- a Si dangling bond (backed by two Ge and one O) near the interface of HfO2/SiO2 on Si0.75Ge0.25(001) strained to Si, 0.4 Å into the Si0.75Ge0.25 from interface 4, the lower (001) face of Si0.75Ge0.25 against SiO2, total charge 0, reaction: Si• + H2 → Si-H + H: hybrid DFT (HSE06) (remark: one path at one site in one model; the released atom ends up bonded, not free; this method missed its lab check) forward activation energy 1.00 eV
- a Si dangling bond (backed by two C and one N) near the interface of nitrided SiO2 on 4H-SiC(11-20), 0.6 Å into the 4H-SiC from interface 2, total charge 0, reaction: Si-H + H′2 → Si-H′ + HH′: HISS (remark: one path at one site in one model; the same calculation in HSE06 missed its lab check) forward activation energy 2.30 eV, activation energy of the reverse reaction 2.80 eV, energy of the final state relative to the initial state -0.49 eV
- regular Ga-O bonding site near the all-amorphous interface of HfO2 on InGaZnO4, 1.4 Å into the amorphous InGaZnO4 from interface 1, total charge 0, reaction: among the atoms of Ga-O + H2, a step that breaks Ga-H, Ga-H and O-H and forms Ga-H, Ga-H and O-H: DFT (r2SCAN) (remark: one path at one site in one model; a more direct path may be much lower; not checked against measurements) forward activation energy 0.86 eV, activation energy of the reverse reaction 1.26 eV
- regular Ge-Ge bond near the nitrided GeO2/Ge(001) interface, 1.1 Å into the Ge from interface 2, total charge +1, reaction: Ge-H-Ge → Ge-Ge + H on a nearby anion: DFT (r2SCAN) (remark: one path at one site in one model; not checked against measurements) forward activation energy 1.75 eV
- twofold-coordinated N with a dangling bond (bonded to two Si) near Si3N4/GaN interfaces on polar GaN faces, 2.4 Å into the amorphous Si3N4 from interface 2, the N face, (000-1), of GaN against Si3N4, total charge +1, reaction: N-H + H on an anion → bare N + H2: hybrid DFT (HSE06) (remark: one path at one site in one model; not checked against measurements) forward activation energy 3.16 eV
- 2Al+1Ga-backed N dangling-bond trap near Si3N4 on polar-face Al0.25Ga0.75N, 0.8 Å into the Al0.25Ga0.75N from interface 2, the N face, (000-1), of Al0.25Ga0.75N against Si3N4, total charge 0, reaction: N• + H2 → N-H + H: HISS (remark: one path at one site in one model; the released atom ends up bonded, not free; the start is hardly a minimum; not checked against measurements) forward activation energy 0.08 eV
- near-interface Si dangling bond with three O neighbours in SiO2/Si(001) (model 2), 2.6 Å into the amorphous SiO2 from interface 1, total charge 0, reaction: Si• + H2 → Si-H + H: r2SCAN+rVV10 (remark: one path at one site in one model; the reactants have a lower arrangement; the same calculation in HSE06 missed its lab check) forward activation energy 0.40 eV
- O vacancy in the vicinity of the a-In2O3/a-HfO2 interface, 2.0 Å into the amorphous HfO2 from interface 1, total charge +2, reaction: H in the O vacancy + H on a nearby anion → the vacancy + H2: DFT (r2SCAN) (remark: one path at one site in one model; the H2 is bound to the site; not checked against measurements) forward activation energy 0.88 eV
- O vacancy in the vicinity of the a-Al2O3/a-ZrO2 interface, 1.8 Å into the amorphous ZrO2 from interface 1, total charge +1, reaction: H in the O vacancy → the vacancy + H on a nearby anion: DFT (r2SCAN) (remark: one path at one site in one model; an end point may not be fully relaxed; not checked against measurements) forward activation energy 3.13 eV
- nitrogen vacancy (V_N) in the vicinity of the SiO2/GaN(1-100) interface, 0.5 Å into the GaN from interface 1, total charge +2, reaction: H in the N vacancy → the vacancy + H on a nearby anion: HISS (remark: one path at one site in one model; not checked against measurements) forward activation energy 2.62 eV, activation energy of the reverse reaction 3.27 eV, energy of the final state relative to the initial state -0.65 eV
- O vacancy in the vicinity of the a-In3GaZn2O8/a-HfO2 interface, 2.9 Å into the amorphous In3GaZn2O8 from interface 1, total charge +1, reaction: H in the O vacancy → the vacancy + H on a nearby anion: DFT (r2SCAN) (remark: one path at one site in one model; not checked against measurements) forward activation energy 1.18 eV
- N vacancy near the interface of pseudomorphic Al0.25Ga0.75N on GaN(0001), 1.0 Å into the Al0.25Ga0.75N from interface 1, the Ga face, (0001), of GaN against Al0.25Ga0.75N, total charge +2, reaction: H in the N vacancy → the vacancy + H on a nearby anion: DFT (r2SCAN) (remark: one path at one site in one model; not checked against measurements) forward activation energy 2.29 eV
- dangling bond on a silicon atom with two Si and one O nearest neighbors, in the vicinity of the interface of the Si(001)/SiO2/HfO2 stack, 0.5 Å into the Si from interface 4, the lower (001) face of Si against SiO2, total charge 0, reaction: Si-H + HCl → Si-Cl + H2: DFT (r2SCAN) (remark: one path at one site in one model; not checked against measurements) forward activation energy 0.95 eV, activation energy of the reverse reaction 1.26 eV, energy of the final state relative to the initial state -0.31 eV
- regular Al-O bonding site near the all-amorphous interface of Al2O3 on In3GaZn2O8, 0.1 Å into the amorphous In3GaZn2O8 from interface 1, total charge 0, reaction: Al-O + H2 → Al-H + H-O: RPBE (remark: one path at one site in one model; not checked against measurements) forward activation energy 1.87 eV, activation energy of the reverse reaction 1.01 eV, energy of the final state relative to the initial state 0.86 eV
- Ga3≡N• dangling bond near the Al2SiO5/GaN(0001) interface, 1.1 Å into the GaN from interface 2, the N face, (000-1), of GaN against Al2SiO5, total charge 0, reaction: among the atoms of N• + H2, a step that breaks N-H and forms N-H: hybrid DFT (HSE06) (remark: one path at one site in one model; a more direct path may be much lower; the dangling bond's spin starts on another atom; not checked against measurements) forward activation energy 0.70 eV, activation energy of the reverse reaction 0.70 eV
- normal O site near the interface of an amorphous Al2O3 film on amorphous InGa3Zn2O8, 1.9 Å into the amorphous Al2O3 from interface 1, total charge +1, reaction: O-H → H on another O, sought towards the channel's middle: DFT (r2SCAN) (remark: one path at one site in one model; may include a change elsewhere in the stack; not checked against measurements) forward activation energy 0.99 eV, activation energy of the reverse reaction 0.70 eV, energy of the final state relative to the initial state 0.30 eV